DFT results

hydroxylated monoclinic HfO2(-111), with 2.3 terminal OH and 2.3 bridging OH per nm², after adsorbing 3.1 HF per nm², 1.31 nm² cell; r2SCAN+rVV10 (remark: from a provisional projection); H-O ICOHP (avg.), added H attached to 1 O: -8.98 eV; mean H-O bond order (ICOBI) for added H bonded to 1 O: 0.71
initially clean m-ZrO$_{2}$($\bar{1}$11) with an adsorbed HCl density of 3.0 × 10¹⁴ cm⁻², surface area of 1.33 nm² per cell; r2SCAN+rVV10 (remark: from a provisional projection); H-O ICOHP (avg.), added H attached to 1 O: -9.18 eV; mean H-O bond order (ICOBI) for added H bonded to 1 O: 0.76